First-principles data

a-HfO2 with an OH site density of 6.7 sites/nm², reaction MoCl5 → MoCl4* + Cl* at a full inhibitor layer of 3-hexyne (bound by hexyne + H* → C6H11*; 2.5 per nm²), 1.19 nm² supercell | rev-vdW-DF2//r2SCAN+rVV10 (remark: not checked against measurements; an unconfirmed saddle; includes a rearrangement of the surface; one patch of a glass that a learned potential made) | transition-state energy referenced to the reactants at infinite separation: 0.28 eV | ΔE_TS, inhibited minus uninhibited surface, each at its best site: 2.44 eV
amorphous SiO2 with 4.1 OH per nm², reaction O-H* + Ru(acac)2(CO)2 → O-Ru(acac)(CO)2* + Hacac (Ru(acac)2(CO)2 = bis(acetylacetonato)dicarbonylruthenium) at a full inhibitor layer of (dimethylamino)trimethylsilane (bound by SiMe3(NMe2) + H* → SiC3H9* + C2H7N; 2.8 per nm²), less one molecule per cell,, 1.45 nm² cell | optB88-vdW//r2SCAN+rVV10 (remark: not checked against measurements; one patch of a glass that a learned potential made; the slab has a lower form; the top may be a constrained point on the way into the layer) | transition-state energy referenced to the reactants at infinite separation: 0.51 eV | ΔE_TS, inhibited minus uninhibited surface, each at its best site: 1.03 eV
Ru(0001) (clean surface), reaction Hf(NMe2)4 → C8H23HfN4* + H* (by C-H scission; Hf(NMe2)4 = tetrakis(dimethylamido)hafnium) at a full inhibitor layer of methanesulfonic acid (bound by MeSO3H → CH3SO3* + ½ H2; 5.7 per nm²), 1.57 nm² supercell | optB88-vdW//r2SCAN+rVV10 (remark: not checked against measurements; an inhibitor lifts off the surface, over an unknown barrier; includes a rearrangement of the surface; the inhibitors move aside, over an unknown barrier) | transition-state energy referenced to the reactants at infinite separation: -0.17 eV | activation energy E_a referenced to the adsorbed state: 0.68 eV | ΔE_TS, inhibited minus uninhibited surface, each at its best site: 2.55 eV
amorphous Si3N4 with 4.3 NH2 and 4.3 NH per nm², reaction [C4H10O3Si]H* + Hf(NMe2)4 → [C4H10O3Si]Hf(NMe2)3* + HNMe2 (Hf(NMe2)4 = tetrakis(dimethylamido)hafnium) at a full inhibitor layer of butyltrihydroxysilane (bound by Si(nBu)(OH)3 + NH2* → SiC4H11O3* + NH3; 3.4 per nm²), less one molecule per cell,, 1.16 nm² cell | HSE06-D3(BJ)//r2SCAN+rVV10 (remark: not checked against measurements; an unconfirmed saddle; its edge-sharing tetrahedra may be unusually reactive; one patch of a glass that a learned potential made; the reference layer relaxed to a lower form; the slab has a lower form) | transition-state energy referenced to the reactants at infinite separation: -1.11 eV | activation energy E_a referenced to the adsorbed state: 0.16 eV
a-Al2O3 with an OH site density of 7.2 sites/nm², reaction O-H* + AlMe3 → O-AlMe2* + CH4 (AlMe3 = trimethylaluminium) at a full inhibitor layer of acetic acid (bound by AcOH + OH* → C2H3O2* + H2O; 5.4 per nm²), less one molecule per cell,, 1.11 nm² supercell | ωB97M-V//r2SCAN+rVV10 (remark: not checked against measurements; an unconfirmed saddle; one patch of a glass that a learned potential made; the reference layer relaxed to a lower form; the slab has a lower form) | transition-state energy referenced to the reactants at infinite separation: -0.24 eV | activation energy E_a referenced to the adsorbed state: 1.29 eV | ΔE_TS, inhibited minus uninhibited surface, each at its best site: 1.09 eV
bare W(110), reaction MoCl5 → MoCl4* + Cl* at a full inhibitor layer of 2,2,6,6-tetramethyl-3,5-heptanedione (enol) (bound by Hthd → C11H19O2* + ½ H2; 1.3 per nm²), less one molecule per cell,, 1.48 nm² cell | rev-vdW-DF2//r2SCAN+rVV10 (remark: not checked against measurements; an unconfirmed saddle) | transition-state energy referenced to the reactants at infinite separation: -6.36 eV | ΔE_TS, inhibited minus uninhibited surface, each at its best site: -0.22 eV
pristine TiN(100), reaction RuCp2 → C10H9Ru* + H* (by C-H scission, on the surface's metal atoms; RuCp2 = bis(cyclopentadienyl)ruthenium) at a full inhibitor layer of 3-hexyne (bound by hexyne → C6H9* + ½ H2; 2.8 per nm²), less one molecule per cell,, 1.78 nm² supercell | optB88-vdW//r2SCAN+rVV10 (remark: not checked against measurements) | transition-state energy referenced to the reactants at infinite separation: 0.69 eV | activation energy E_a referenced to the adsorbed state: 1.73 eV | ΔE_TS, inhibited minus uninhibited surface, each at its best site: 0.02 eV | reaction energy from the separated reactants to the adsorbed products: 0.03 eV